With r2SCAN, we obtain for the point defect Nb_Zr (site 1 of 3) in zirconium titanium nitride Zr5TiN6 (No. 47) (sublattice concentration 1/10) a unit-cell edge length a of 3.198 Å, a length of lattice vector b of 4.523 Å, a c of 9.596 Å, an average of the 6 shortest interatomic distances from the doping site of 2.254 Å and a relative change in mean atomic volume of -1.089 %.
Calculations on the alpha-NaS (10-10) surface (11.1 Å thick) with PBE yield a conduction band minimum below the vacuum level of 3.44 eV.
Calculations on the point defect Vac_Ta× (site 3 of 3) in titanium tantalum niobium carbide TiTa3Nb2C3 (No. 8) (supercell of 27 atoms) with PBEsol yield an average DOS within approximately ±0.4 eV of the Fermi level of 0.530 states/eV per atom.
With MACE-MPA-0 (machine-learned potential), we obtain for the (100) surface of La2Ni2In (P4/mbm) (7.5 Å film) a surface energy of 0.94 J m⁻².